PBE0-D3(BJ) run on gaseous Mo(PF3)4 finished: shortest Mo-P distance (centre to ligand) = 2.216 Å, longest Mo-P distance (centre to ligand) = 2.345 Å, intrinsic atomic orbital charge on the central Mo = -0.43 e, Bader charge on the central Mo = 0.60 e